First-principles data

(10-10) Pb3ZnLa5 surface [P63/mcm, #193] by r2SCAN -> surface energy 0.8 J/m²
Pd2Se [Pnma] by r2SCAN -> bulk modulus 110 GPa
SnBiSbO6 [P312, #149] by Boltzmann equation in r2SCAN -> share of the lattice thermal conductivity that is tunnelling between modes at 300 K by the Boltzmann equation in r2SCAN 4.44 %, ratio of the best direction's lattice thermal conductivity to the worst's at 300 K by the Boltzmann equation in r2SCAN 1.29, lattice thermal conductivity in its worst direction at 300 K by the Boltzmann equation in r2SCAN 5.03 W/(m K), mean width of the phonons, as a share of their frequency, at 300 K by the Boltzmann equation in r2SCAN 1.30 %, mean lattice thermal conductivity in r2SCAN at 300 K 6.01 W/(m K)
IrY6O12 [R-3, #148] by r2SCAN -> density 5.94 g/cm³, energy above competing phases -24 meV/atom, cohesive energy 6.71 eV/atom
Ca5VO6 [C2/m] by r2SCAN -> formation energy -3.0 eV per atom
AlInAg2O4 [P-3m1, #164] by AMSET without the carriers' screening of phonons (r2SCAN's bands fitted to HSE06's, with spin-orbit coupling) -> share of polar phonons in the pure crystal's scattering of holes at 600 K 69 %, ratio of the best axis's peak power factor with holes at 600 K by AMSET to the worst axis's at that doping 2.6, peak power factor with holes at 600 K by AMSET along the best axis 21.3 μW/(cm K²), conductivity with 10¹⁹ holes per cm³ at 600 K by AMSET 4 S/cm, mobility with 10¹⁹ holes per cm³ at 600 K by AMSET 3 cm²/(V s)
BaSnSb2 [P21/m] by r2SCAN+rVV10 -> shear modulus 22 GPa, Young's modulus 56 GPa
Al2CS [I-42d] by r2SCAN -> electronic permittivity by r2SCAN 6.02